According to ωB97M-V//ωB97X-D3(BJ), the gas-phase ion-pair formation e⁻ + SiH2(OEt)2 → SiH(OEt)2⁺ + H⁻ + e⁻ (remark: not checked against measurements) has a 0 K thermochemical limit for the reaction of 9.35 eV.

According to B2GP-PLYP-D3(BJ)//ωB97X-D3(BJ), gas-phase negative ion formation via e⁻ + BeI<sub>2</sub> → BeI + I⁻ (remark: not checked against measurements) has a 0 K thermochemical limit for the reaction of 1.00 eV.